Simulation summary

Formula & Case & Theory & Remark & Result \\
\hline
the sublimation Al2(tBu)4(CH5N2)2(s) → Al2(tBu)4(CH5N2)2(g) (CH5N2 has SMILES CN[NH-]) & molecular crystal, space group P21/c, 4 formula units per primitive cell, hypothetical packing copied from the Ga analogue & rev-vdW-DF2 & this method missed its lab check on differences between like compounds; this functional's sublimation energies depend on the pseudopotentials & magnitude of the static lattice energy (vibrations neglected) 145.1 kJ/mol; latent heat of sublimation at 298 K, estimated by subtracting 2RT from the static energy 140.2 kJ/mol; negative of the intermolecular lattice energy 149.0 kJ/mol; molecular relaxation energy (gas-phase minimum minus isolated molecule at its crystal geometry) -3.8 kJ/mol \\
solid Ti(C6H6NO)2(OiPr)2 (C6H6NO has SMILES Cc1cccc([O-])n1) & crystal of discrete molecules packed in P21/c, 8 f.u. in the primitive cell & rev-vdW-DF2 & this method missed its lab check on differences between like compounds; this functional's sublimation energies depend on the pseudopotentials & magnitude of the static lattice energy (vibrations neglected) 135.6 kJ/mol; latent heat of sublimation at 298 K, estimated by subtracting 2RT from the static energy 130.6 kJ/mol; negative of the intermolecular lattice energy 144.7 kJ/mol; molecular relaxation energy (gas-phase minimum minus isolated molecule at its crystal geometry) -9.2 kJ/mol \\
solid Mn(C6H5O)(CO)3 (C6H5O has SMILES [O-]C=C1C=CC=C1) & molecular crystal, space group P21/c, 4 formula units per primitive cell & rev-vdW-DF2 & this method missed its lab check on differences between like compounds; this functional's sublimation energies depend on the pseudopotentials & magnitude of the static lattice energy (vibrations neglected) 100.7 kJ/mol; enthalpy change on sublimation at 298 K 94.7 kJ/mol; negative of the intermolecular lattice energy 102.3 kJ/mol; molecular relaxation energy (gas-phase minimum minus isolated molecule at its crystal geometry) -1.6 kJ/mol \\
solid Fe(C5H4Cl)2 (C5H4Cl has SMILES Clc1cc[cH-]c1) & crystal of discrete molecules packed in C2/c, 2 f.u. in the primitive cell & rev-vdW-DF2 & this method missed its lab check on differences between like compounds; this functional's sublimation energies depend on the pseudopotentials & magnitude of the static lattice energy (vibrations neglected) 100.5 kJ/mol; enthalpy change on sublimation at 298 K 95.0 kJ/mol; negative of the intermolecular lattice energy 102.2 kJ/mol; molecular relaxation energy (gas-phase minimum minus isolated molecule at its crystal geometry) -1.6 kJ/mol \\
solid Ni(C11H25NPS)2 (C11H25NPS has SMILES CC(C)N=P([S-])(C(C)(C)C)C(C)(C)C) & molecular crystal, space group P21/c, 4 formula units per primitive cell & PBE0-D4//rev-vdW-DF2 & the same calculation in rev-vdW-DF2 missed its lab check on differences between like compounds & magnitude of the static lattice energy (vibrations neglected) 125.4 kJ/mol; latent heat of sublimation at 298 K, estimated by subtracting 2RT from the static energy 120.4 kJ/mol; change in D4 dispersion energy on sublimation (static, gas minus crystal) 145.7 kJ/mol \\
solid Co(C6H12N3OS)3 (C6H12N3OS has SMILES CN(C)C(=O)N=C([S-])N(C)C) & crystal of discrete molecules packed in P21/c, 4 f.u. in the primitive cell & r2SCAN-D4//rev-vdW-DF2 & the same calculation in rev-vdW-DF2 missed its lab check on differences between like compounds & magnitude of the static lattice energy (vibrations neglected) 194.2 kJ/mol; latent heat of sublimation at 298 K, estimated by subtracting 2RT from the static energy 189.3 kJ/mol; change in D4 dispersion energy on sublimation (static, gas minus crystal) 115.6 kJ/mol \\
solid Zr(C16H25NSi)(NMe2)2 (C16H25NSi has SMILES CC(C)(C)[N-][Si](C)(C)[c-]1cc2c(c1)C1CCC2C1) & molecular crystal, space group Pbca, 8 formula units per primitive cell, an ordered model of a disordered crystal & r2SCAN+rVV10//rev-vdW-DF2 & the same calculation in rev-vdW-DF2 missed its lab check on differences between like compounds & magnitude of the static lattice energy (vibrations neglected) 131.2 kJ/mol; latent heat of sublimation at 298 K, estimated by subtracting 2RT from the static energy 126.3 kJ/mol \\
solid Lu(C13H32N3Si2)(hmds)2 (C13H32N3Si2 has SMILES CC(C)N=C([N-]C(C)C)N([Si](C)(C)C)[Si](C)(C)C) & molecular solid, P21/c, 4 f.u. per primitive cell, assumed isostructural with the cerium analogue & PBE0-D4//rev-vdW-DF2 & the same calculation in rev-vdW-DF2 missed its lab check on differences between like compounds & magnitude of the static lattice energy (vibrations neglected) 134.8 kJ/mol; latent heat of sublimation at 298 K, estimated by subtracting 2RT from the static energy 129.8 kJ/mol; change in D4 dispersion energy on sublimation (static, gas minus crystal) 172.2 kJ/mol \\